DFT results

crystal	space group	functional	result
monoclinic Rb₃K₇Cd₃O₈	Cm, monoclinic	r²SCAN	volume per atom 20.4 Å^3/atom
Lu2IrO6	P312	r²SCAN	largest local moment 1.06 Bohr magnetons; magnetisation μ0M 0.00 T; energetic preference for ferromagnetism over the lowest-lying alternative ordering -87 meV per magnetic atom
tetragonal NaIrSn₄	I4/mcm, tetragonal	r²SCAN	bulk modulus B 32 GPa
tetragonal LiMgNi₄Ge₂	P4/mmm, tetragonal	r²SCAN	total magnetic moment per atom 0.00 Bohr magnetons per atom